r2SCAN+U run on Cs₆Cr₂O₇ (P2₁/c) finished: specific isochoric heat capacity cv at T = 298 K = 0.319 kJ/(kg K)
DFT (r2SCAN) run on SrCu₂SiS₄ (I-42m) finished: Sr-projected mean phonon frequency = 105 cm-1, Cu-projected mean phonon frequency = 90 cm-1, Si-projected mean phonon frequency = 395 cm-1, S-projected mean phonon frequency = 253 cm-1